Calculated properties

According to PBEsol, monoclinic VTaO4 (P21/c) has an average distance from the V site to its 6 nearest neighbors of 1.997 Å. At the PBE+D3(BJ) level, monoclinic Pt3VSe8 (P2/m) shows an average distance from the V site to its 6 nearest neighbors of 2.526 Å. At the PBEsol level, monoclinic VTaO5 (P21/m) shows an average distance from the V site to its 6 nearest neighbors of 1.916 Å. According to PBE, monoclinic VTaCN (Cm) has an average distance from the V site to its 6 nearest neighbors of 2.175 Å.